First-principles data

## AgCo7 (Fmm2), (001) biaxial strain, ε = +2%
DFT (PBEsol) results
net moment: 1.41 μB/atom

## Sn2Co2Cu (Pmma), (100) biaxial strain, ε = -0.8%
DFT (r2SCAN) results
net moment: 0.20 μB/atom

## AlCu4Co2 (C2/m), biaxially strained by -3% in the (001) plane, cell otherwise fixed
DFT (r2SCAN) results
net moment: 0.37 μB/atom

## SnInPd4Mn2 (R-3m), spin-polarized, FM
PBEsol+SOC results
net moment: 1.04 μB/atom

## Al4Cr3 (I4/mmm)
SCAN results
net moment: 0.29 μB/atom

## Rh2PtMn (P4/mmm), at p = 2.5 GPa
BEEF-vdW results
net moment: 0.86 μB/atom

## FePt5Zn4 (P4/mmm)
r²SCAN+rVV10 results
net moment: 0.37 μB/atom

## V3Te2Se2 (C2/m), spins alternating (010) planes
DFT (r2SCAN) results
net moment: 0.00 μB/atom